Calculated properties

crystal	case	method	mean bond length from Mo to the ligand's O on N [Å]	average Mo–O(oxo) bond length [angstrom]	mean Mo–OH bond distance [angstrom]	count of donated hydrogen bonds to outer-sphere water	count of accepted hydrogen bonds from outer-sphere water
[MoO(NH2OH)(OH)3] dissolved in water	square pyramidal, doublet, ligand bound by 1 O on N, protonated at amine N; ligand, in any protonation state: hydroxylamine	B3LYP-D4/C-PCM with 12 explicit outer waters	2.020	1.692	1.976	5	5